Simulation summary

| compound | symmetry | system | method | remark | result |
|---|---|---|---|---|---|
| Ga$_4$SnO$_7$ | Pmn2$_1$, no. 31 | self-localized hole | DFT (r2SCAN) | - | E$_{trap}$ 0.60 eV; height of the level above the top of the valence band 1.50 eV; lattice distortion energy 0.90 eV; hopping energy barrier E$_{hop}$ 0.22 eV |
| MgCd$_3$Te$_4$ | I$\bar{4}$2m, no. 121 | self-trapped electron polaron | r2SCAN+rVV10 | no self-trapped carrier was found | E$_{trap}$ 0.00 eV |
| ZnAs$_2$ | P4$_3$2$_1$2, no. 96 | self-trapped electron polaron | DFT (r2SCAN) | no self-trapped carrier was found | E$_{trap}$ 0.00 eV |
| La4SiO8 | Pnma | self-trapped hole | DFT (r2SCAN) | - | E$_{trap}$ 0.85 eV; height of the level above the top of the valence band 2.44 eV; lattice distortion energy 1.59 eV |
| BeZnSn$_2$As$_4$ | I$\bar{4}$, no. 82 | self-trapped electron polaron | DFT (r2SCAN) | no self-trapped carrier was found | E$_{trap}$ 0.00 eV |
| KSi$_2$P$_3$ | C2/c, no. 15 | self-localized hole | DFT (r2SCAN) | no self-trapped carrier was found | E$_{trap}$ 0.00 eV |
| LiB13C2 | Imma | self-trapped electron | DFT (r2SCAN) | no self-trapped carrier was found | E$_{trap}$ 0.00 eV |
| Ca$_2$ZrTiSi$_2$O$_{10}$ | P$\bar{1}$, no. 2 | self-localized hole | DFT (r2SCAN) | - | E$_{trap}$ 1.06 eV; height of the level above the top of the valence band 2.57 eV; lattice distortion energy 1.51 eV; hopping energy barrier E$_{hop}$ 0.52 eV |